WMoS₄ (#160) (+2.4% biaxial strain in the (0001) plane) was studied in PBE+D3(BJ), where its (0001) out-of-plane strain equals -1.210 %. AcN (#186) (+1.5% biaxial strain in the (0001) plane) was studied in r2SCAN, where its (0001) out-of-plane strain equals -2.651 %. Within PBE, μ-Nb₇Co₆ (+3% biaxial strain in the (0001) plane) is found to have a (0001) out-of-plane strain of -2.264 %. Within PBE+D3(BJ), ScVSe₂Te₂ (#187) (+1% biaxial strain in the (0001) plane) is found to have a (0001) out-of-plane strain of -0.402 %.